{"compound": "α-quartz silicon dioxide", "space_group": "P3221", "system": "arsenic-carbon pair (As_Si–C_Si), charge 0, spin 1/2, about C1 symmetry, nucleus: O with 1 C at 1.38 Å and 1 As at 1.90 Å, 1.9 Å from the atom with the most spin", "method": "DD-PBE0 on HSE06 geometries", "remark": "this charge is never the stable one", "a_iso(¹⁷O) [MHz]": -112, "oxygen-17 anisotropic hyperfine constant b, defined by A∥ = a + 2b [MHz]": -50.1, "nuclear quadrupole coupling constant of ¹⁷O [MHz]": -9.77, "Voronoi atomic spin population ρ [electrons]": 0.267}
{"compound": "monoclinic hafnium dioxide", "space_group": "P21/c", "system": "substitutional chromium impurity at the hafnium site (Cr_Hf), charge +1, spin 1/2, about C1 symmetry, nucleus: O with 1 Cr at 1.83 Å and 2 Hf at 2.10 to 2.12 Å, 1.83 Å from the atom with the most spin", "method": "HSE06", "a_iso(¹⁷O) [MHz]": 4.60, "oxygen-17 anisotropic hyperfine constant b, defined by A∥ = a + 2b [MHz]": -6.34, "nuclear quadrupole coupling constant of ¹⁷O [MHz]": -4.15, "EFG asymmetry parameter η": 0.09, "Voronoi atomic spin population ρ [electrons]": -0.022, "local s-channel spin population (PAW-sphere projection) [electrons]": -0.001}